First-principles data

Task: estimate the DFT-PBEsol result for monoclinic Ca2In2Bi3(110) surface in C2/m (8.7 Å thick film).
Answer: N(E) within ~0.2 eV of E_F 0.391 states/eV per atom

Q: What does MGGAC give for a (001) surface slab of La2SnO (ca. 9 Å thick, in the ordered crystal's own setting, outermost La sites occupied by Y)?
A: The N(E) within ~0.2 eV of E_F is 0.215 states/eV per atom.

Q: What does HSE12s+SOC give for tetragonal NbRh(101) surface in P4/mmm (6.8 Å thick film)?
A: The N(E) within ~0.2 eV of E_F is 0.812 states/eV per atom.

Q: What does DFT-r2SCAN give for NbPd7 in I4/mmm?
A: The N(E) within ~0.2 eV of E_F is 0.461 states/eV per atom.

Task: estimate the MS0 result for rhombohedral Ag6Al(11-20) surface in R-3 (11.3 Å thick film).
Answer: N(E) within ~0.2 eV of E_F 0.311 states/eV per atom

Q: What does SG4 give for tetragonal LaRhPF in P4/nmm?
A: The N(E) within ~0.2 eV of E_F is 0.393 states/eV per atom.

Q: What does DFT-r2SCAN give for the (110) surface of YRuRhSn in F-43m (9.2 Å film)?
A: The N(E) within ~0.2 eV of E_F is 0.552 states/eV per atom.

Task: estimate the DFT-HSE06 result for rhombohedral Sc2Au4ZnGa in R-3m.
Answer: N(E) within ~0.2 eV of E_F 0.378 states/eV per atom

Task: estimate the EV93 result for the (100) surface of W3Al8 in C2/m (13.4 Å film).
Answer: N(E) within ~0.2 eV of E_F 0.459 states/eV per atom

Q: What does DFT (LDA) give for CaAu2AgZn2 in P-3m1?
A: The N(E) within ~0.2 eV of E_F is 0.354 states/eV per atom.

Q: What does DFT-HSE06 give for hexagonal MgLaCu in P-62m?
A: The N(E) within ~0.2 eV of E_F is 0.755 states/eV per atom.

Q: What does DFT-HSE06 give for trigonal Pt8Ag(0001) surface in P-31m (13.6 Å thick film) (remark: doubtful)?
A: The N(E) within ~0.2 eV of E_F is 1.043 states/eV per atom.

Q: What does r²SCAN+D3(BJ)-ATM give for rhombohedral HfZrCu6(11-20) surface in R-3 (3.7 Å thick film)?
A: The N(E) within ~0.2 eV of E_F is 0.855 states/eV per atom.

Q: What does DFT-HSE06 give for rhombohedral La2Pd6B(0001) surface in R-3m (15.4 Å thick film)?
A: The N(E) within ~0.2 eV of E_F is 0.224 states/eV per atom.

Q: What does LDA (VWN) give for a (110) film of PtHg (about 8 Å thick)?
A: The N(E) within ~0.2 eV of E_F is 0.349 states/eV per atom.

Task: estimate the DFT-PBEsol result for MgRu2Ge2 in I4/mmm.
Answer: N(E) within ~0.2 eV of E_F 0.254 states/eV per atom, G_VRH 34.42 GPa, Young's modulus E in the Hill approximation 95.45 GPa, elastic constant C11 182.7 GPa, elastic constant C12 130.0 GPa and elastic constant C13 107.7 GPa

Task: estimate the DFT-r2SCAN result for a (110) film of MgZrNi2 (about 9 Å thick, with In for the outermost Mg).
Answer: N(E) within ~0.2 eV of E_F 0.619 states/eV per atom

Q: What does DFT-HSE06 give for tetragonal SrMgPdGe2(100) surface in I-4m2 (8.6 Å thick film) (remark: doubtful)?
A: The N(E) within ~0.2 eV of E_F is 0.373 states/eV per atom.

Task: estimate the HSE03 result for trigonal AgAuPdSn(11-20) surface in P3m1 (6.2 Å thick film).
Answer: N(E) within ~0.2 eV of E_F 0.323 states/eV per atom

Task: estimate the rVV10 result for a (001) surface slab of BaCaSn (around 10 angstroms thick, outermost barium swapped out for palladium).
Answer: N(E) within ~0.2 eV of E_F 0.600 states/eV per atom

Task: estimate the DFT-HSE06 result for the (110) surface of Pt3Ag2 in I4/mmm (7.8 Å film).
Answer: N(E) within ~0.2 eV of E_F 0.486 states/eV per atom

Task: estimate the DFT-r2SCAN result for hexagonal Mg4Pd2GaAl(11-20) surface in P-6m2 (8.8 Å thick film) (remark: doubtful).
Answer: N(E) within ~0.2 eV of E_F 0.519 states/eV per atom

Q: What does DFT (LDA) give for tetragonal BaZn3Ga in I4mm?
A: The N(E) within ~0.2 eV of E_F is 0.608 states/eV per atom.

Task: estimate the r²SCAN+SOC result for trigonal Lu2CAt2 in P-3m1.
Answer: N(E) within ~0.2 eV of E_F 0.139 states/eV per atom